First-principles data

With r2SCAN, we obtain for Ba5Ga5Ge in P-6m2 a position of the reflectivity dip of 480 nm and a reflectivity at the dip wavelength of 46 %.